Q: What does PBEsol give for the clean MgO(100) surface with an adsorbed Sn_6 cluster (before reaction with the surface) (remark: the same calculation in r2SCAN+rVV10 missed its lab check; the flat form isn't level)?
A: The energy of the heaped or upright form less the flat-lying form is -0.95 eV.

Task: estimate the PBEsol result for a 4-atom Ta cluster on bare θ-TaN(0001), ending in Ta (before reaction with the surface) (remark: the same calculation in r2SCAN+rVV10 missed its lab check).
Answer: energy of the heaped or upright form less the flat-lying form 1.58 eV

Q: What does PBEsol give for Ni_5 cluster supported on a WS2 monolayer (before reaction with the surface) (remark: the same calculation in r2SCAN+rVV10 missed its lab check)?
A: The energy of the heaped or upright form less the flat-lying form is 0.56 eV.

Task: estimate the rev-vdW-DF2 result for Ta_4 cluster on α-cristobalite SiO2(101) with 4.9 single silanols per nm² (before reaction with the surface) (remark: the same calculation in r2SCAN+rVV10 missed its lab check; may include a change of the surface itself; rests on an intact structure that is metastable against reacting with the surface).
Answer: energy of the heaped or upright form less the flat-lying form -0.88 eV

Q: What does HSE06+D3(BJ)//r²SCAN+rVV10 give for Ag_6 on hydroxylated α-Al2O3(0001) (15.3 bridging OH nm⁻²) (before reaction with the surface) (remark: the same calculation in r2SCAN+rVV10 missed its lab check; the flat form isn't level)?
A: The energy of the heaped or upright form less the flat-lying form is 0.10 eV.

Q: What does HSE06+D3(BJ)//r²SCAN+rVV10 give for a 2-atom Co cluster on monolayer 1T-HfS2 (unreacted with the surface) (remark: the same calculation in r2SCAN+rVV10 missed its lab check; rests on an intact structure that is metastable against reacting with the surface)?
A: The energy of the heaped or upright form less the flat-lying form is 1.03 eV.

Task: estimate the r²SCAN+rVV10 result for Sn4 cluster on W(110) (before reaction with the surface) (remark: this method missed its lab check).
Answer: energy of the heaped or upright form less the flat-lying form 1.67 eV

Q: What does PBEsol give for Mo5/Mo(110) (before reaction with the surface) (remark: the same calculation in r2SCAN+rVV10 missed its lab check)?
A: The energy of the heaped or upright form less the flat-lying form is 1.56 eV.